Simulation summary

Tris(cyclopentadienyl)lanthanum adsorbed on a full inhibitor layer of butanethiol (bound by BuSH → C4H9S* + ½ H2; 6.1 per nm²) on clean W(110) (cell footprint 1.48 nm², gas pressure set to 10 Pa) was studied in transition-state theory on r²SCAN+rVV10 (remark: not checked against measurements; with estimated vibrations), where its base-10 logarithm of the equilibrium fractional coverage of the intact adsorbate at 250 °C, without reactions equals -8.6. Within transition-state theory on ωB97M-V//r²SCAN+rVV10, TiBr4 adsorbed on a full inhibitor layer of (dimethylamino)trimethylsilane (bound by SiMe3(NMe2) + H* → SiC3H9* + C2H7N; 2.8 per nm²), less one molecule per cell, on amorphous SiO₂ with 4.1 OH per 100 Å² of surface (cell footprint 1.45 nm², gas pressure set to 10 Pa) (remark: not checked against measurements; one patch of a glass that a learned potential made; the slab has a lower form; with estimated vibrations) is found to have a base-10 logarithm of the equilibrium fractional coverage of the intact adsorbate at 400 °C, without reactions of -9.5. Within transition-state theory on optB88-vdW//r²SCAN+rVV10, HfCl4 adsorbed on a-HfO₂ (F coverage: 6.7 nm⁻²) (cell footprint 1.19 nm², gas pressure set to 10 Pa) (remark: not checked against measurements; includes a rearrangement of the surface; one patch of a glass that a learned potential made; the slab has a lower form) is found to have a base-10 logarithm of the equilibrium fractional coverage of the intact adsorbate at 250 °C, without reactions of 0.0. HfCl4 adsorbed on a full inhibitor layer of CF3C2H4SH (bound by CF3C2H4SH → C3H4SF3* + ½ H2; 6.1 per nm²) on clean Cu(111) (cell footprint 1.48 nm², gas pressure set to 10 Pa) was studied in transition-state theory on r²SCAN+rVV10 (remark: not checked against measurements; with estimated vibrations), where its base-10 logarithm of the equilibrium fractional coverage of the intact adsorbate at 250 °C, without reactions equals -10.1. Trihydrido(trimethylamine)aluminium adsorbed on a full inhibitor layer of (dimethylamino)trimethylsilane (bound by SiMe3(NMe2) → SiC5H14N* + ½ H2; 1.9 per nm²), less one molecule per cell, on clean Ru(0001) (cell footprint 1.57 nm², gas pressure set to 10 Pa) was studied in transition-state theory on r²SCAN+rVV10 (remark: not checked against measurements; with estimated vibrations), where its base-10 logarithm of the equilibrium fractional coverage of the intact adsorbate at 250 °C, without reactions equals 0.0. Bis(ethylcyclopentadienyl)ruthenium adsorbed on a full inhibitor layer of CF3C2H4SH (bound by CF3C2H4SH → C3H4SF3* + ½ H2; 5.6 per nm²), less one molecule per cell, on bare TiN(100) (1.78 nm² cell, gas at 10 Pa) was studied in transition-state theory on r²SCAN+rVV10 (remark: not checked against measurements; with estimated vibrations), where its base-10 logarithm of the equilibrium fractional coverage of the intact adsorbate at 250 °C, without reactions equals -8.3. MoCl5 adsorbed on a full inhibitor layer of butylphosphonic acid (bound by BuPO3H2 → PC4H10O3* + H*; 2.8 per nm²), less one molecule per cell, on wurtzite CoO(0001) with 5.7 bridging OH per nm² (a model of cobalt's native oxide) (1.40 nm² cell, gas at 10 Pa) was studied in transition-state theory on r²SCAN+rVV10 (remark: not checked against measurements; its electronic state is in doubt; with estimated vibrations), where its base-10 logarithm of the equilibrium fractional coverage of the intact adsorbate at 400 °C, without reactions equals 0.0. MoCl5 adsorbed on a full inhibitor layer of acetic acid (bound by AcOH + OH* → C2H3O2* + H2O; 3.4 per nm²) on native oxide of tungsten, modeled as amorphous WO₃ with 4.1 OH per nm² (cell footprint 1.46 nm², gas pressure set to 10 Pa) was studied in transition-state theory on HSE06-D3(BJ)//r²SCAN+rVV10 (remark: not checked against measurements; one patch of a glass that a learned potential made; with estimated vibrations), where its base-10 logarithm of the equilibrium fractional coverage of the intact adsorbate at 400 °C, without reactions equals -5.2.